DFT results

1. monoclinic hafnia (P2$_1$/c, monoclinic), pair made of nitrogen at the oxygen position and nitrogen at the oxygen position (N$_\text{O}$–N$_\text{O}$), q = +1, S = 1/2, 3-fold and 3-fold coordinated O sites with mean Hf–O distances of 2.08 and 2.08 Å, approximate C1 symmetry: HSE total spin-up minus spin-down population of the Hf atoms 0.07 electrons, total spin-up minus spin-down population of the N atoms 0.85 electrons, total spin-up minus spin-down population of the O atoms 0.08 electrons
2. HfZrO4 (Pc), La on Hf's site, polar orthorhombic phase, Hf and Zr in alternate (001) planes, charge +2, spin 3/2, about C1 symmetry: DD-PBE0 on HSE06 geometries (remark: a lower, rearranged state exists; the defect's images may have set the spin's place) total spin-up minus spin-down population of the Hf atoms -0.05 electrons, total spin-up minus spin-down population of the La atoms 0.04 electrons, total spin-up minus spin-down population of the O atoms 3.05 electrons, total spin-up minus spin-down population of the Zr atoms -0.04 electrons